First-principles data

Pb4Te3S (Cmmm), on the lattice of In4Te3S | DFT-PBE | electronic density of states near the Fermi level (within about 0.4 eV) 0.323 states/eV per atom
Ni₅Te₈ (P3̄m1, trigonal), +1.6% biaxial strain in the (11-20) plane | DFT-PBE | electronic density of states near the Fermi level (within about 0.4 eV) 0.616 states/eV per atom | E_strain 3.187 meV atom⁻¹ | average of the two in-plane principal stresses (tension taken as positive) 1.474 GPa
LiMo₂O₄ (Fd3̄m, cubic) | DFT (LDA) | electronic density of states near the Fermi level (within about 0.4 eV) 0.467 states/eV per atom
CoPt₃Ni₂Cu₆ (Pmm2, orthorhombic) | DFT-PBEsol | electronic density of states near the Fermi level (within about 0.4 eV) 0.817 states/eV per atom | degree of spin polarisation around EF -22.59 % | largest atomic spin magnetic moment 1.603 Bohr magnetons
MoC (P6₃/mmc, hexagonal), on the lattice of MoN | DFT-PBE (remark: doubtful: the average over energy may be far from the value at the Fermi level itself, and can even change the other way) | electronic density of states near the Fermi level (within about 0.4 eV) 0.344 states/eV per atom
VAsCl (Amm2, orthorhombic), -2.4% uniaxial strain along [001] | DFT (LDA) | electronic density of states near the Fermi level (within about 0.4 eV) 0.801 states/eV per atom | largest atomic spin magnetic moment 0.955 Bohr magnetons
In₃Ti₂AlO₉ (P3̄m1, trigonal) | SCAN | electronic density of states near the Fermi level (within about 0.4 eV) 0.175 states/eV per atom
HfWN2 (P-6) | LAK | electronic density of states near the Fermi level (within about 0.4 eV) 0.143 states/eV per atom
MnSb₂Se₄ (C2/m, monoclinic), no spin | DFT (LDA) | electronic density of states near the Fermi level (within about 0.4 eV) 1.123 states/eV per atom
Sn₂Si₄C₅Ge (P3m1, trigonal), -1% biaxial strain in the (0001) plane | DFT (LDA) | electronic density of states near the Fermi level (within about 0.4 eV) 0.159 states/eV per atom
Na₄Cr₄PAs₃ (Pmm2, orthorhombic), +2.4% uniaxial strain along [001], other dimensions held | DFT-PBE | electronic density of states near the Fermi level (within about 0.4 eV) 0.520 states/eV per atom | degree of spin polarisation around EF -11.25 % | largest atomic spin magnetic moment 2.293 Bohr magnetons
Sb (P6₃/mmc, hexagonal) | DFT (r2SCAN) (remark: doubtful) | electronic density of states near the Fermi level (within about 0.4 eV) 0.455 states/eV per atom | energy per atom referenced to the Pm3̄m structure 125.5 meV atom⁻¹
ZrV₅CN₅ (P3m1, trigonal), +1% biaxial strain in the (0001) plane | DFT (r2SCAN) | electronic density of states near the Fermi level (within about 0.4 eV) 0.433 states/eV per atom | E_strain 3.715 meV atom⁻¹ | average of the two in-plane principal stresses (tension taken as positive) 6.453 GPa
HfZrTi₂N₂ (P2₁, monoclinic), -2.4% biaxial strain in the (010) plane | DFT (LDA) | electronic density of states near the Fermi level (within about 0.4 eV) 0.535 states/eV per atom
Nb3MoS7Se (P3m1) | r2SCAN+SOC (remark: doubtful) | electronic density of states near the Fermi level (within about 0.4 eV) 0.502 states/eV per atom
Nb₄AlN₃ (P6₃/mmc, hexagonal) | DFT-PBEsol | electronic density of states near the Fermi level (within about 0.4 eV) 0.408 states/eV per atom